Within r2SCAN, W2RuB2 [P4/mnc] is found to have a Drude plasma frequency of 2.42 eV, a Fermi-surface rms average of v_F of 3.01 ×10⁵ m/s, a figure of merit ρ_0λ of 28.3 ×10⁻¹⁶ Ω m², a plasma frequency along the direction where it is lowest of 2.13 eV, a maximum plasma frequency of 2.90 eV and a figure of merit ρλ along the optimal transport axis of 21.4 ×10⁻¹⁶ Ω m².
Within r2SCAN, Sc2PtAl3 [P63/mmc] is found to have a Drude plasma frequency of 2.77 eV, a Fermi-surface rms average of v_F of 2.89 ×10⁵ m/s, a figure of merit ρ_0λ of 20.1 ×10⁻¹⁶ Ω m², a plasma frequency along the direction where it is lowest of 2.21 eV, a maximum plasma frequency of 3.65 eV and a figure of merit ρλ along the optimal transport axis of 11.7 ×10⁻¹⁶ Ω m².
Within r2SCAN, Zr6MoAu [I4/mmm] is found to have a Drude plasma frequency of 3.53 eV, a Fermi-surface rms average of v_F of 3.36 ×10⁵ m/s, a figure of merit ρ_0λ of 14.1 ×10⁻¹⁶ Ω m², a plasma frequency along the direction where it is lowest of 3.08 eV, a maximum plasma frequency of 3.74 eV and a figure of merit ρλ along the optimal transport axis of 12.7 ×10⁻¹⁶ Ω m².
Al3Pd4Sc [R-3m] was studied in r2SCAN, where its Drude plasma frequency equals 5.97 eV, its Fermi-surface rms average of v_F equals 7.44 ×10⁵ m/s, its figure of merit ρ_0λ equals 10.5 ×10⁻¹⁶ Ω m², its plasma frequency along the direction where it is lowest equals 5.74 eV, its maximum plasma frequency equals 6.08 eV and its figure of merit ρλ along the optimal transport axis equals 10.1 ×10⁻¹⁶ Ω m².
Within r2SCAN, Sn2Ag2Ba [P4/nmm] is found to have a Drude plasma frequency of 4.92 eV, a Fermi-surface rms average of v_F of 7.55 ×10⁵ m/s, a figure of merit ρ_0λ of 15.8 ×10⁻¹⁶ Ω m², a plasma frequency along the direction where it is lowest of 3.81 eV, a maximum plasma frequency of 5.38 eV and a figure of merit ρλ along the optimal transport axis of 13.1 ×10⁻¹⁶ Ω m².
Within r2SCAN, Ti2Pd2Cu3 [C2/m] is found to have a Drude plasma frequency of 3.26 eV, a Fermi-surface rms average of v_F of 3.30 ×10⁵ m/s, a figure of merit ρ_0λ of 16.4 ×10⁻¹⁶ Ω m², a plasma frequency along the direction where it is lowest of 1.96 eV, a maximum plasma frequency of 4.08 eV and a figure of merit ρλ along the optimal transport axis of 10.2 ×10⁻¹⁶ Ω m².
Within r2SCAN, Pr2Ni12P7 [P-6] is found to have a Drude plasma frequency of 2.06 eV, a Fermi-surface rms average of v_F of 2.22 ×10⁵ m/s, a figure of merit ρ_0λ of 28.4 ×10⁻¹⁶ Ω m², a plasma frequency along the direction where it is lowest of 1.39 eV, a maximum plasma frequency of 2.98 eV and a figure of merit ρλ along the optimal transport axis of 14.3 ×10⁻¹⁶ Ω m².
Cu3MnTi8 [P4/mmm] was studied in r2SCAN, where its Drude plasma frequency equals 3.00 eV, its Fermi-surface rms average of v_F equals 2.93 ×10⁵ m/s, its figure of merit ρ_0λ equals 18.0 ×10⁻¹⁶ Ω m², its plasma frequency along the direction where it is lowest equals 1.94 eV, its maximum plasma frequency equals 3.40 eV and its figure of merit ρλ along the optimal transport axis equals 14.0 ×10⁻¹⁶ Ω m².
Ca2Ir3PdGa4 [P-4m2] was studied in r2SCAN, where its Drude plasma frequency equals 4.05 eV, its Fermi-surface rms average of v_F equals 5.76 ×10⁵ m/s, its figure of merit ρ_0λ equals 17.9 ×10⁻¹⁶ Ω m², its plasma frequency along the direction where it is lowest equals 3.41 eV, its maximum plasma frequency equals 4.33 eV and its figure of merit ρλ along the optimal transport axis equals 15.5 ×10⁻¹⁶ Ω m².
Within r²SCAN+rVV10, AgNa6Br8 [Fm-3m] is found to have a Drude plasma frequency of 0.74 eV, a Fermi-surface rms average of v_F of 1.17 ×10⁵ m/s, a figure of merit ρ_0λ of 118 ×10⁻¹⁶ Ω m² and a current spin polarisation P of -100 %.
Within r2SCAN, BaPdAl9 [P63/mmc] is found to have a Drude plasma frequency of 4.10 eV, a Fermi-surface rms average of v_F of 6.84 ×10⁵ m/s, a figure of merit ρ_0λ of 20.8 ×10⁻¹⁶ Ω m², a plasma frequency along the direction where it is lowest of 3.69 eV, a maximum plasma frequency of 4.29 eV and a figure of merit ρλ along the optimal transport axis of 19.2 ×10⁻¹⁶ Ω m².
Within r²SCAN+U+rVV10, V8MgO20 [Pm] is found to have a Drude plasma frequency of 0.56 eV, a Fermi-surface rms average of v_F of 1.05 ×10⁵ m/s, a figure of merit ρ_0λ of 179 ×10⁻¹⁶ Ω m², a plasma frequency along the direction where it is lowest of 0.01 eV, a maximum plasma frequency of 0.97 eV and a figure of merit ρλ along the optimal transport axis of 60.7 ×10⁻¹⁶ Ω m².
Within r2SCAN, Ir2TiZr [Cmcm] is found to have a Drude plasma frequency of 3.06 eV, a Fermi-surface rms average of v_F of 3.86 ×10⁵ m/s, a figure of merit ρ_0λ of 22.4 ×10⁻¹⁶ Ω m², a plasma frequency along the direction where it is lowest of 1.55 eV, a maximum plasma frequency of 4.17 eV and a figure of merit ρλ along the optimal transport axis of 11.6 ×10⁻¹⁶ Ω m².
Within r2SCAN, TiNiP [P-62m] is found to have a Drude plasma frequency of 2.60 eV, a Fermi-surface rms average of v_F of 2.42 ×10⁵ m/s, a figure of merit ρ_0λ of 18.5 ×10⁻¹⁶ Ω m², a plasma frequency along the direction where it is lowest of 2.08 eV, a maximum plasma frequency of 3.41 eV and a figure of merit ρλ along the optimal transport axis of 11.1 ×10⁻¹⁶ Ω m².
Within r2SCAN, Zr6MgO12 [R-3] is found to have a Drude plasma frequency of 0.88 eV, a Fermi-surface rms average of v_F of 1.43 ×10⁵ m/s, a figure of merit ρ_0λ of 93.3 ×10⁻¹⁶ Ω m², a plasma frequency along the direction where it is lowest of 0.79 eV, a maximum plasma frequency of 0.92 eV and a figure of merit ρλ along the optimal transport axis of 86.6 ×10⁻¹⁶ Ω m².
SnAlGa14 [P4/mmm] was studied in r2SCAN, where its Drude plasma frequency equals 10.44 eV, its Fermi-surface rms average of v_F equals 14.4 ×10⁵ m/s, its figure of merit ρ_0λ equals 6.89 ×10⁻¹⁶ Ω m², its plasma frequency along the direction where it is lowest equals 10.20 eV, its maximum plasma frequency equals 10.92 eV and its figure of merit ρλ along the optimal transport axis equals 6.36 ×10⁻¹⁶ Ω m².
Within r2SCAN, Co2MnNb [Fm-3m] is found to have a Drude plasma frequency of 3.89 eV, a Fermi-surface rms average of v_F of 3.88 ×10⁵ m/s, a figure of merit ρ_0λ of 13.8 ×10⁻¹⁶ Ω m² and a current spin polarisation P of 81 %.
Within r2SCAN, delta-Ga3Ni5 is found to have a Drude plasma frequency of 4.07 eV, a Fermi-surface rms average of v_F of 3.94 ×10⁵ m/s, a figure of merit ρ_0λ of 13.1 ×10⁻¹⁶ Ω m², a plasma frequency along the direction where it is lowest of 3.69 eV, a maximum plasma frequency of 4.49 eV and a figure of merit ρλ along the optimal transport axis of 11.2 ×10⁻¹⁶ Ω m².
Within r2SCAN, Ca5PtGe2 [I4/mcm] is found to have a Drude plasma frequency of 1.66 eV, a Fermi-surface rms average of v_F of 3.07 ×10⁵ m/s, a figure of merit ρ_0λ of 57.5 ×10⁻¹⁶ Ω m², a plasma frequency along the direction where it is lowest of 1.63 eV, a maximum plasma frequency of 1.70 eV and a figure of merit ρλ along the optimal transport axis of 54.8 ×10⁻¹⁶ Ω m².
Within r²SCAN+rVV10, Y8C3O [R-3m] is found to have a Drude plasma frequency of 2.70 eV, a Fermi-surface rms average of v_F of 3.37 ×10⁵ m/s, a figure of merit ρ_0λ of 23.3 ×10⁻¹⁶ Ω m², a plasma frequency along the direction where it is lowest of 1.57 eV, a maximum plasma frequency of 3.11 eV and a figure of merit ρλ along the optimal transport axis of 17.5 ×10⁻¹⁶ Ω m².
Within r2SCAN, CoThGe [Cmcm] is found to have a Drude plasma frequency of 2.74 eV, a Fermi-surface rms average of v_F of 3.04 ×10⁵ m/s, a figure of merit ρ_0λ of 21.1 ×10⁻¹⁶ Ω m², a plasma frequency along the direction where it is lowest of 2.53 eV, a maximum plasma frequency of 2.90 eV and a figure of merit ρλ along the optimal transport axis of 19.5 ×10⁻¹⁶ Ω m².
Co2Sc2Si2C [C2/m] was studied in r2SCAN, where its Drude plasma frequency equals 3.10 eV, its Fermi-surface rms average of v_F equals 2.98 ×10⁵ m/s, its figure of merit ρ_0λ equals 16.3 ×10⁻¹⁶ Ω m², its plasma frequency along the direction where it is lowest equals 2.42 eV, its maximum plasma frequency equals 3.63 eV and its figure of merit ρλ along the optimal transport axis equals 11.9 ×10⁻¹⁶ Ω m².
Zn3MgBa2Si4 [P-4m2] was studied in r2SCAN, where its Drude plasma frequency equals 4.36 eV, its Fermi-surface rms average of v_F equals 8.74 ×10⁵ m/s, its figure of merit ρ_0λ equals 24.6 ×10⁻¹⁶ Ω m², its plasma frequency along the direction where it is lowest equals 1.36 eV, its maximum plasma frequency equals 5.25 eV and its figure of merit ρλ along the optimal transport axis equals 17.2 ×10⁻¹⁶ Ω m².
Within r2SCAN, BiSn3Mg4Sr2 [P-4m2] is found to have a Drude plasma frequency of 4.18 eV, a Fermi-surface rms average of v_F of 14.0 ×10⁵ m/s, a figure of merit ρ_0λ of 40.7 ×10⁻¹⁶ Ω m², a plasma frequency along the direction where it is lowest of 0.25 eV, a maximum plasma frequency of 5.12 eV and a figure of merit ρλ along the optimal transport axis of 27.2 ×10⁻¹⁶ Ω m².